DFT results

BiSbNb2O8 (Cm) by HISS (remark: doubtful: the cell and its end members may not have kept one structure) -> mixing energy relative to BiNbO4 and SbNbO4 in the Cmc21 structure 10.97 meV atom⁻¹